First-principles data

a-In–Ga–Zn–O with cation ratio In:Ga:Zn = 3:1:1, O atom (bonded to 2 In, 1 Ga and 1 Zn; 3.64 Å from the defect) at an O vacancy (charge +2; the missing O was bonded to 2 In, 1 Ga and 1 Zn; nearest metals Zn at 2.1 Å, In at 2.5 Å, In at 2.5 Å, Ga at 2.7 Å and In at 3.5 Å) | DFT (r2SCAN) (remark: such values missed their lab check; a learned potential made the glass; includes a lasting rearrangement of the glass) | quadrupole coupling C_Q of ¹⁷O -3.05 MHz | field-gradient asymmetry η 0.76
reaction cyclo[CH2CH2CH2CH2CHCH]* → cyclo[CH2CH2CH2CHCHCH]* + H* on Al-terminated γ-TiAl(110) | optB88-vdW//rev-vdW-DF2 (remark: not checked against measurements) | reaction energy (each species adsorbed separately) -0.14 eV
Sc5Rh2In4 [Pbam, orthorhombic], r2SCAN-optimized geometry with lattice parameters c < a < b | hybrid DFT (HSE06) | product ρλ of resistivity and mean free path (constant mean free path, along a) 31.1 ×10⁻¹⁶ Ω m² | product ρλ of resistivity and mean free path (constant mean free path, along b) 33.0 ×10⁻¹⁶ Ω m² | product ρλ of resistivity and mean free path (constant mean free path, along c) 13.9 ×10⁻¹⁶ Ω m² | product ρλ of resistivity and mean free path (constant mean free path, from the conductivity's mean over directions) 22.3 ×10⁻¹⁶ Ω m²
gas-phase reaction N2H4 → NH2NH + H | a collision-limit estimate on r2SCAN-D4//PBE0-D3(BJ) with Lindemann falloff (remark: not checked against measurements) | log10 of an upper bound on the rate constant in s⁻¹ (300 °C, in 100 Pa of N2) -15.1
monoclinic HfO2 [P21/c, monoclinic], interstitial B, charge 0, spin 1/2, about C1 symmetry, nucleus: Hf with 7 O at 2.04 to 2.23 Å, 2.97 Å from the atom with the most spin | PBEsol on HSE06 geometries (remark: hardly checked against measurements for such a metal; this charge is never the stable one; the orbital term is left out, and may be large; the isotropic part lacks core polarization) | isotropic ¹⁷⁷Hf hyperfine coupling a 28.2 MHz | axial ¹⁷⁷Hf hyperfine coupling b (A∥ = a + 2b) 1.47 MHz
gaseous SnCl3(StBu), name: (tert-butanethiolato)trichlorotin | ωB97M-V//ωB97X-D3(BJ) | Cl 3p share of the extra electron's orbital in the relaxed anion 38 % | Sn 5s share of the extra electron's orbital in the relaxed anion 31 % | Sn 5p share of the extra electron's orbital in the relaxed anion 16 % | S 3p share of the extra electron's orbital in the relaxed anion 10 % | root-mean-square radius of the extra electron's orbital in the relaxed anion 2.4 Å
a-InZnO (In:Zn = 1:3), In atom (neighbours O at 2.06, 2.08, 2.10, 2.19 and 2.27 Å; nearest metal Zn at 3.07 Å; 4.53 Å from the defect) at interstitial H (charge 0; as H on metal; nearest metals Zn at 1.7 Å, Zn at 2.1 Å, Zn at 2.8 Å, Zn at 3.0 Å and Zn at 3.1 Å) | HSE06 on r2SCAN geometries (remark: a learned potential made the glass; the structure isn't a minimum in HSE06; this method's Ga and In couplings were 30 to 70% too small in two measured radicals; the isotropic part lacks core polarization; this form is never the stable one in HSE06) | isotropic ¹¹⁵In hyperfine coupling -22.2 MHz | principal ¹¹⁵In hyperfine value (smallest in size) -20.6 MHz | principal ¹¹⁵In hyperfine value (middle in size) -22.9 MHz | principal ¹¹⁵In hyperfine value (largest in size) -23.0 MHz
Si3N4 [P63/m, hexagonal], β-Si3N4 structure, (10-10)[-12-10] shear, other stress components relaxed | DFT (r2SCAN) | shortest Si-N distance (among the unstrained crystal's neighbours, at the highest stress) 1.68 Å | longest Si-N distance (among the unstrained crystal's neighbours, at the highest stress) 1.82 Å
N on O's site in amorphous Ga-Zn oxide (Ga:Zn = 2:1), at an O site originally bonded to Ga at 1.81 Å, Ga at 1.88 Å, Zn at 1.99 Å | HISS (remark: a learned potential made the glass; not checked against measurements, and a related check on crystals missed; a single hole may be bound too weakly; one site in one model) | effective correlation energy U 1.20 eV
amorphous SiO2 surface with an OH density of 4.1 nm⁻², reaction O-H* + Ru(EtCp)2 → O-Ru(EtCp)* + EtCpH (Ru(EtCp)2 = bis(ethylcyclopentadienyl)ruthenium) at a full inhibitor layer of (3-aminopropyl)triethoxysilane (bound by APTES + H* → SiC7H18NO2* + C2H6O; 1.4 per nm²), in-plane cell area 1.45 nm² | HSE06-D3(BJ)//r2SCAN+rVV10 (remark: not checked against measurements; one patch of a glass that a learned potential made; the separated products may be too high; the slab has a lower form) | reaction energy (from the separated reactants to the separated products) 1.80 eV
vacancy-compensated Sr-doped Pca2₁ Hf0.5Zr0.5O2, Sr on 6.25% of cation sites and vacancies on 3.12% of O sites, coherently strained (111) film, +2% biaxial, disorder represented by one Hf15Zr15Sr2O62 quasirandom cell, single ferroelectric domain, 1-axis long, 3-axis parallel to the fluorite-referenced polarization | DFT (PBEsol) (remark: not checked against measurements; the polar phase is strongly distorted; the atoms moved further after the cell was relaxed, which leaves some stress) | piezoelectric constant e33 -1.17 C/m² | piezoelectric constant e31 -1.30 C/m² | piezoelectric constant e32 -1.85 C/m² | piezoelectric constant e15 -0.18 C/m² | piezoelectric constant e24 0.51 C/m²
5-layer stack of WS2 in AbA BcB CaC AbA CaC stacking, stacking listed bottom to top, anions in uppercase | optB86b-vdW (remark: not checked against measurements) | mean electrostatic potential at layer 2's atoms minus layer 1's (from the bottom) -49.6 mV | mean electrostatic potential at layer 3's atoms minus layer 2's (from the bottom) -57.6 mV | mean electrostatic potential at layer 4's atoms minus layer 3's (from the bottom) -56.9 mV | mean electrostatic potential at layer 5's atoms minus layer 4's (from the bottom) 48.8 mV
a-In–Ga–Zn–O with cation ratio In:Ga:Zn = 5:1:6, O atom (bonded to 1 In, 1 Ga and 2 Zn; 3.57 Å from the defect) at an O vacancy (charge 0; the missing O was bonded to 2 In and 2 Zn; nearest metals Zn at 1.7 Å, In at 1.8 Å, In at 2.0 Å, Zn at 2.4 Å and Zn at 3.1 Å) | LAK on r2SCAN geometries (remark: such values missed their lab check; a learned potential made the glass) | quadrupole coupling C_Q of ¹⁷O -2.11 MHz
bare Rh(111), Si atom (in C2H6NSi; bonded to N, and to 3 Rh of the surface) of reacted SiH3(NMe2) (split into C2H6NSi (on Rh) and 3 × H (on Rh)), coverage 1.01 per nm² | PBEsol ΔSCF on r2SCAN+rVV10 geometries (remark: its lab check passed, but had no case like this; other products may be lower) | core-level Si 2p3/2 binding energy (from the Fermi level, calibrated to one measured line) 99.48 eV
beta-Ga2O3, substitutional Ni on the Ga site, octahedral Ga site, charge -1, 2 unpaired electrons, no free-carrier scattering, 1e20 defects/cm³ | r2SCAN + T-matrix and Boltzmann transport (remark: this method missed its lab check on dopants that give free carriers; the defect's scattering is probably a little low; leaves out scattering by the defect's spin or reorientation) | mean phonon-defect scattering rate (1.5 THz) 0.21 ns⁻¹ | mean phonon-defect scattering rate (2 THz) 0.75 ns⁻¹ | mean phonon-defect scattering rate (3 THz) 3.4 ns⁻¹ | mean phonon-defect scattering rate (4 THz) 15 ns⁻¹ | mean phonon-defect scattering rate (6 THz) 28 ns⁻¹
the aqueous cleavage of the Si-O bond of SiF2-O in the ring SiF2O(SiH2O)2 (a cluster model of strained SiO2) by HF with H3O⁺, 3 further explicit waters, etchant at 1 mol/L, its parts already together, associative path | ωB97M-V/SMD//B3LYP-D4 (remark: this method missed its lab check; the change with temperature is unreliable) | Gibbs energy barrier at 80 °C (largest rise from the reactants or any minimum reached first) 69.3 kJ/mol | log10 of the Eyring rate per bond in s⁻¹ (80 °C, 1 mol/L of preassociated etchant) 2.6
a-In–Ga–Zn–O with cation ratio In:Ga:Zn = 2:1:1, In atom (neighbours O at 2.09, 2.10, 2.16, 2.18 and 2.25 Å; nearest metal In at 3.09 Å; 2.19 Å from the defect) at an O vacancy (charge +2; the missing O was bonded to 2 In and 1 Ga; nearest metals In at 2.2 Å, Ga at 2.9 Å, Zn at 3.2 Å, In at 3.4 Å and Ga at 3.8 Å) | LAK ΔSCF on r2SCAN geometries (remark: not checked against measurements; a learned potential made the glass; without the cell's charged background, about 0.2 eV higher per unit of positive charge) | core-level In 3d binding-energy shift (relative to its element's mean in the defect-free film) 0.47 eV
dipolar dissociation (DD) channel e⁻ + COBr2 → Br⁻ + [COBr]⁺ + e⁻ (gas phase) | r2SCAN-D4//ωB97X-D3(BJ) (remark: not checked against measurements) | thermochemical threshold energy at 0 K 7.58 eV
δ-ZnCl2(100), top Zn atom (originally bonded to 4 Cl) carrying 1 en (en = ethylenediamine), 1.82 nm² cell | r2SCAN+rVV10 | Bader charge of the Zn atom 1.24 e | total Bader charge of the ligands 0.24 e | outward displacement of the Zn atom 0.92 Å | length of the Zn atom's shortest bond to the surface 2.39 Å | number of the Zn atom's remaining bonds to the surface 4
anatase TiO2(101) with 0.9 HF per nm² adsorbed on the clean surface, 1.16 nm² slab cell | r2SCAN+rVV10 | mean Bader charge (added H bonded to 1 O) 0.63 e | mean H-O bond length (added H bonded to 1 O) 0.967 Å
gas-phase dissociative electron attachment e⁻ + BHMe2 → BHMe + CH3⁻ | CCSD(T)//ωB97X-D3(BJ) (remark: not checked against measurements) | thermochemical threshold energy at 0 K 4.37 eV
(10-10) slab in vacuum with 6 cation layers cleaved from bulk wurtzite ZnO (space group P6_3mc), 2×1 cell, with 2 × (O replaced by 2 F) on each face per 34 Å² cell | r2SCAN+rVV10 (remark: not checked against measurements) | effective coordination number in cation layer 1 (counted from the surface, mean of both faces) 4.0 | effective coordination number in cation layer 2 (counted from the surface, mean of both faces) 4.0 | effective coordination number in cation layer 3 (counted from the surface, mean of both faces) 4.0
second intermediate in the aqueous cleavage of the Si-O bond of SiF3-OSi(OH)3 (a cluster model of SiO2) by OH⁻ with N(CH3)4⁺, 3 further explicit waters, etchant at 1 mol/L, its parts already together, associative path; at this point: adduct | ωB97M-V/SMD//B3LYP-D4 | Si-O Wiberg bond order (bond to the leaving group) 0.58 | intrinsic atomic orbital charge on the central Si 1.94 e | intrinsic atomic orbital charge on the leaving O -1.04 e
Mo(CO)6 on 2×1-reconstructed Si0.5Ge0.5(100) with both atoms of each dimer capped by one H, molecularly adsorbed at 0.82 per nm² | r2SCAN+rVV10 (remark: one random arrangement of the alloy) | deformation energy of the surface 0.00 eV | deformation energy of the adsorbate 0.00 eV | interaction energy of the deformed adsorbate and surface -0.43 eV | nonlocal dispersion term of the adsorption energy -0.35 eV
zinc-blende GaP [F-43m, cubic], substitutional O on the P site, lowest-energy configuration for each charge state | DFT (r2SCAN) (remark: not checked against measurements) | relaxation volume (charge -1, Fermi level at the valence band top) -15.5 Å³ | relaxation volume (charge -1, Fermi level at the conduction band bottom) -12.5 Å³ | slope of the formation energy with tensile biaxial strain in the (001) plane (charge -1, Fermi level at the valence band top, minimum over orientations) 39 meV/% | slope of the formation energy with tensile biaxial strain in the (001) plane (charge -1, Fermi level at the valence band top, maximum over orientations) 215 meV/% | slope of the formation energy with tensile strain under uniaxial stress along [110] (charge -1, Fermi level at the valence band top, minimum over orientations) -23 meV/% | slope of the formation energy with tensile strain under uniaxial stress along [110] (charge -1, Fermi level at the valence band top, maximum over orientations) 114 meV/%
W/o-Hf0.5Zr0.5O2/W stack in short circuit ((001)-oriented Pca2_1 film, (110)-oriented metal), 8 cation monolayers of ordered alloy strained +1% biaxially, misfit taken up by straining the bcc W, atomically abrupt interfaces, no domain walls, polarization referred to the cubic fluorite structure | PBEsol with a finer k-mesh on r2SCAN+rVV10 geometries (remark: the same calculation in r2SCAN+rVV10 missed its lab check; includes any change in the interface's bonding) | change in the electron barrier on polarization switching (pointing away from the electrode minus toward it) -0.27 eV
adsorbed CH3CCC(CH3)O on the Ru/Si-terminated (110) surface of CsCl-type RuSi | optB88-vdW//rev-vdW-DF2 (remark: the same calculation in rev-vdW-DF2 missed its lab check) | adsorption energy (negative if bound) -2.62 eV | formation energy (against CH4(g), H2O(g) and H2(g)) 4.72 eV
loss of the allyl radical from gaseous Cu(C3H5) | PBE0-D3(BJ)//ωB97X-D3(BJ) (remark: not checked against measurements) | bond dissociation energy at 0 K 1.67 eV
Sn substituting for Ru at the Σ3 (112)[1-10] symmetric tilt grain boundary in CsCl-type RuAl, most stable site, one solute atom per 0.87 nm² | DFT (r2SCAN) (remark: the host has moments that may be an artifact) | shortest Sn-Ru distance from the solute 2.61 Å | shortest Sn-Al distance from the solute 2.71 Å | Bader charge of the Sn solute -0.31 e | Voronoi volume of the Sn solute 15.2 Å³
polar Pca2₁ phase of Hf0.5Zr0.5O2 with 6.25 cat.% Si, (001) film, εxx = εyy = -2%, single SQS cell (Hf15Zr15Si2O64), lowest unconstrained switching pathway found, 32 f.u. switched | DFT (LDA) (remark: not checked against measurements; the path passes a structure below both polar states) | switching barrier 10.3 meV per formula unit
otherwise H-terminated Si(001)-(2×1), reaction SiH2Cl2(g) → SiH2Cl* + Cl* (dissociative adsorption) at the two atoms of one dimer (bare Si and bare Si), in-plane supercell area 2.36 nm² | transition-state theory on rev-vdW-DF2//r2SCAN+rVV10 (remark: r2SCAN+rVV10 missed its lab check on barriers) | log10 of the rate constant of crossing the barrier in s⁻¹ (from the adsorbed state, 800 °C) 11.5 | log10 of the rate constant of crossing the barrier in s⁻¹ (from the adsorbed state, 1000 °C) 11.5
am-InGaZnO4, In atom (bonded to 5 O; 3.68 Å from the defect) at an O vacancy holding one H (charge -1; as H on metal; the missing O was bonded to 3 In and 1 Ga; nearest metals In at 1.6 Å, In at 1.8 Å, In at 2.2 Å, Zn at 3.5 Å and Ga at 3.6 Å) | LAK on r2SCAN geometries (remark: such values missed their lab check, which had only other elements; a learned potential made the glass; metals trap two of the electrons, and in HSE06 such forms are almost never as stable as charge +1) | quadrupole coupling C_Q of ¹¹⁵In -120 MHz